DFT results

rhombohedral LaAlO₃ in R3̄c, no. 167, Sᵢ diffusion, path: the lowest for long-range travel along one line, charge +2; GGA-PBEsol (remark: rough, as the host's stress is far from linear; a rival form or path lies close; an unconfirmed saddle; not checked against measurements); pressure derivative of the migration barrier, dE_m/dP: 4.4 Å3; slope of migration energy vs. tensile biaxial strain in the (001) plane: -178 meV/%; minimum strain derivative of the migration barrier over orientations, uniaxial stress along [100] (tensile strain positive): -62 meV/%; (∂E_m/∂ε)_max over orientations, uniaxial stress along [100], tension positive: 6 meV/%
zinc-blende GaAs in F-43m, V migration by the interstitial mechanism, path: the lowest for long-range travel, charge +2; GGA-PBEsol (remark: the same calculation in r2SCAN missed its lab check); pressure derivative of the migration barrier, dE_m/dP: 11.2 Å3; biaxial strain sensitivity of the activation energy for migration, (001) plane, tension positive, signed minimum over orientations: -53 meV/%; maximum ∂E_m/∂ε_biax over orientations, (001) plane, tensile strain positive: -53 meV/%; minimum strain derivative of the migration barrier over orientations, uniaxial stress along [110] (tensile strain positive): -32 meV/%; (∂E_m/∂ε)_max over orientations, uniaxial stress along [110], tension positive: -20 meV/%
alpha-quartz GeO₂ in P3₁21, no. 152, Pdᵢ diffusion, path: the lowest for long-range travel along one line, charge 0; r²SCAN (remark: a rival form or path lies close; not checked against measurements); pressure derivative of the migration barrier, dE_m/dP: 1.3 Å3; slope of migration energy vs. tensile biaxial strain in the (001) plane: -14 meV/%; minimum strain derivative of the migration barrier over orientations, uniaxial stress along [100] (tensile strain positive): -40 meV/%; (∂E_m/∂ε)_max over orientations, uniaxial stress along [100], tension positive: 13 meV/%
zinc-blende InP in F4̄3m, no. 216, Arᵢ diffusion, path: the lowest for long-range travel, charge 0; r²SCAN (remark: a rival form or path lies close; this method missed its lab check); pressure derivative of the migration barrier, dE_m/dP: 5.3 Å3; biaxial strain sensitivity of the activation energy for migration, (001) plane, tension positive, signed minimum over orientations: -42 meV/%; maximum ∂E_m/∂ε_biax over orientations, (001) plane, tensile strain positive: -10 meV/%; minimum strain derivative of the migration barrier over orientations, uniaxial stress along [110] (tensile strain positive): -57 meV/%; (∂E_m/∂ε)_max over orientations, uniaxial stress along [110], tension positive: 28 meV/%
WC-type TaN, migration of the Au_{Ta}–V_{Ta} pair, path: the lowest for long-range travel within one plane; RPBE (remark: a rival form or path lies close; not checked against measurements); pressure derivative of the migration barrier, dE_m/dP: 1.1 Å3; slope of migration energy vs. tensile biaxial strain in the (001) plane: -95 meV/%; minimum strain derivative of the migration barrier over orientations, uniaxial stress along [100] (tensile strain positive): -89 meV/%; (∂E_m/∂ε)_max over orientations, uniaxial stress along [100], tension positive: 77 meV/%
zinc-blende GaP in F-43m, Ge migration by the interstitial mechanism, path: the lowest for long-range travel, charge +2; GGA-PBEsol (remark: a rival form or path lies close; not checked against measurements); pressure derivative of the migration barrier, dE_m/dP: 1.9 Å3; biaxial strain sensitivity of the activation energy for migration, (001) plane, tension positive, signed minimum over orientations: -14 meV/%; maximum ∂E_m/∂ε_biax over orientations, (001) plane, tensile strain positive: -5 meV/%; minimum strain derivative of the migration barrier over orientations, uniaxial stress along [110] (tensile strain positive): -52 meV/%; (∂E_m/∂ε)_max over orientations, uniaxial stress along [110], tension positive: 38 meV/%
cubic Sc2O3 in Ia-3, H migration by the interstitial mechanism, path: the lowest for long-range travel, charge -1; GGA-PBEsol (remark: a rival form or path lies close; not checked against measurements); pressure derivative of the migration barrier, dE_m/dP: 1.4 Å3; biaxial strain sensitivity of the activation energy for migration, (001) plane, tension positive, signed minimum over orientations: -44 meV/%; maximum ∂E_m/∂ε_biax over orientations, (001) plane, tensile strain positive: 28 meV/%; minimum strain derivative of the migration barrier over orientations, uniaxial stress along [110] (tensile strain positive): -58 meV/%; (∂E_m/∂ε)_max over orientations, uniaxial stress along [110], tension positive: 36 meV/%